amorphous InGaZnO4 with 6.9 OH per nm², surface Ga atom (bonded to 4 O, and to N of the adsorbate; 0.8 Å below the adsorbate-free surface's top heavy atom) beside intact adsorbed Hf(NMe2)4, coverage 0.86 per nm² by r2SCAN+rVV10 (remark: one small patch, and a learned potential made the glass; the surface is metastable, as it has a lower form) -> shortest bond length Ga-O 1.86 Å, longest bond length Ga-O 2.00 Å, bond length Ga-N (to the adsorbate) 1.99 Å